Relaxed structures from a DFT study of interstitial Pt in YAl3N4 (Cm)

They can include metastable forms and reference structures, such as a clean host or a free molecule. Learned potentials proposed many of the starting structures, and made any amorphous part.

A periodic cell (Al27N36PtY9, charge +2), relaxed in HSE06 with forces of up to 0.13 eV/Å left:
73
Lattice="0 -9.8123 0 9.1326 0 5.0285 -8.6343 -4.9061 5.0669" pbc="T T T"
N 0.025 -4.877 1.323
N -0.035 -8.262 1.354
N 0.185 -1.539 1.415
N 2.804 -3.241 1.552
Pt 3.357 -7.602 1.934
Al 1.722 -4.829 2.073
N 2.852 -9.71 2.259
Al 1.81 -1.702 2.261
Al -1.342 -11.435 2.519
Al 1.28 -8.687 2.49
Al -1.469 -8.201 2.529
Al -1.398 -4.906 2.495
Al 4.757 -0.111 2.629
N 4.865 -8.187 3.448
N -1.326 -9.831 3.548
N -1.304 -6.542 3.462
N 4.911 -4.873 3.535
N -1.288 -3.283 3.479
N 4.81 -1.733 3.531
N -4.675 -9.76 3.83
N -4.639 -6.525 3.842
Al -5.441 -4.869 3.791
N -4.629 -3.21 3.822
N 1.234 -4.958 3.933
N 7.193 -6.562 3.974
N 1.173 -11.494 4.072
Al -5.587 -11.387 4.157
N 1.011 -8.248 4.219
Al -5.538 -8.149 4.325
Al 0.279 -6.543 4.53
Al 0.325 -3.334 4.497
Al 6.388 -1.67 4.529
Al 6.428 -8.266 4.602
Al 6.449 -4.784 4.634
Al 0.224 -9.898 4.69
Y 3.136 -8.2 4.88
Y 3.228 -4.925 4.931
Y 3.186 -1.639 5
Y -2.786 -13.108 5.104
Y -8.547 -11.465 5.112
Y -2.869 -9.879 5.117
Y -8.539 -8.109 5.106
Y -2.783 -6.579 5.069
N -6.049 -11.127 6.024
N 3.346 -9.779 6.29
N 3.336 -6.577 6.275
N 3.38 -3.308 6.315
N -2.312 -11.485 6.385
N -2.567 -8.222 6.398
N -2.58 -4.957 6.41
N 6.012 -8.191 6.489
N 0.047 -6.551 6.526
N 6.017 -4.9 6.524
N 0.115 -3.356 6.486
N 6.063 -1.609 6.488
N 0.111 -9.812 6.606
Al 5.048 -9.795 7.046
Al 5.06 -6.582 7.009
Al 5.114 -3.214 7.021
Al -0.63 -11.495 7.129
Al -0.871 -4.942 7.133
Al -0.871 -8.193 7.17
Al 1.837 -3.293 7.349
Al 1.868 -9.773 7.424
Al 1.819 -6.584 7.368
Al -3.98 -8.206 7.574
Al -3.11 -11.393 7.981
N 1.877 -11.469 8.315
N 1.957 -4.922 8.334
N 1.974 -8.157 8.432
N -1.395 -4.937 9.029
N -1.305 -8.145 9.067
Y 0.55 -4.937 10.018
